- cubic ruthenium monosilicide (Pm-3m), Cu replacing Si: r²SCAN + defect scattering theory (remark: not checked against measurements; may not be converged with the cell's size) specific residual resistivity (dilute limit) 9.60 μΩ cm per at.%
- amorphous SiO2 with a surface OH concentration of 4.1 per nm², reaction OH* + CF3COOH → O2CCF3* + H2O (surface group's replacement), surface supercell of 1.45 nm²: r²SCAN+rVV10 (remark: one patch of a glass that a learned potential made) bond distance of the new Si-O bond in the product state 1.68 Å